Computed values

CdAt2 [R-3m] by AM05 (remark: doubtful) -> directionally averaged hole effective mass (harmonic mean) 0.761 m0
ordered Sc0.25Ga0.25Al0.5N [P3m1] by DFT (PBEsol) -> directionally averaged hole effective mass (harmonic mean) 0.838 m0, GH 79.09 GPa, polycrystalline Young's modulus (Hill) 206.8 GPa, elastic stiffness coefficient c11 309.4 GPa, elastic stiffness coefficient c12 119.9 GPa
Mg2GeSiSb4 [I-4] by DFT (PBEsol) -> directionally averaged hole effective mass (harmonic mean) 0.123 m0, GH 18.40 GPa, polycrystalline Young's modulus (Hill) 48.57 GPa, elastic stiffness coefficient c11 65.61 GPa, elastic stiffness coefficient c12 35.67 GPa
Al2ScCu3O6 [C2/m] by DFT (r2SCAN) (remark: doubtful) -> directionally averaged hole effective mass (harmonic mean) 3.222 m0
GaCrCu2O4 [C2/m] by DFT (r2SCAN) (remark: doubtful) -> directionally averaged hole effective mass (harmonic mean) 1.564 m0
TiSe2Br2 [C2/m] by rVV10 -> directionally averaged hole effective mass (harmonic mean) 1.801 m0, GH 14.03 GPa, polycrystalline Young's modulus (Hill) 35.88 GPa, polycrystalline Poisson's ratio ν (Hill average) 0.279
TlRb2PO4 [I-42m] by DFT (r2SCAN) (remark: doubtful) -> directionally averaged hole effective mass (harmonic mean) 3.204 m0
Hf2ZrS4Se2 [P3m1] by r2SCAN+D3(BJ) -> directionally averaged hole effective mass (harmonic mean) 0.340 m0
In5Ga2N7 [I-4m2] by AK13 -> directionally averaged hole effective mass (harmonic mean) 0.213 m0
BaTeI [Immm] by GLLB-SC (remark: doubtful) -> directionally averaged hole effective mass (harmonic mean) 1.414 m0
Pb2ScNbO6 [P4/mmm] by hybrid DFT (HSE06) (remark: doubtful) -> directionally averaged hole effective mass (harmonic mean) 0.473 m0
In2YKBr6 [R3] by r2SCAN+rVV10 (remark: doubtful) -> directionally averaged hole effective mass (harmonic mean) 4.228 m0